Crystal & Case & Functional & Remark & Pair interaction energy at an interatomic distance of 0.1 Å [eV] & Pair interaction energy at an interatomic distance of 0.125 Å [eV] & Pair interaction energy at an interatomic distance of 0.15 Å [eV] & Pair interaction energy at an interatomic distance of 0.2 Å [eV] & Pair interaction energy at an interatomic distance of 0.25 Å [eV] & Pair interaction energy at an interatomic distance of 0.3 Å [eV] \\
\hline
He + Pb system (two neutral atoms in free space) & zero of energy at infinitely separated atoms, lowest electronic state obtained & scalar-relativistic ωB97M-V & not checked against measurements & 9941.2 & 6763.0 & 4806.4 & 2677.0 & 1659.9 & 1104.7 \\